First-principles data

crystal; symmetry; system; method; γ_surf [J/m2]
La4Al6O15; C2/c; (20-1) surface; r2SCAN; 1.31